According to DFT (r2SCAN), KSr4 (space group R-3m) has a volume of 59 Å³/atom.

At the r2SCAN+SOC level, MgCdSTe (space group P3m1) shows a volume of 29 Å³/atom.

At the DFT-PBEsol level, Y2TeSeF2 (space group C2/m) shows a volume of 22 Å³/atom.

According to optB88-vdW, ordered Sn0.125Ge0.75Si0.125 (space group P3m1) has a volume of 25 Å³/atom.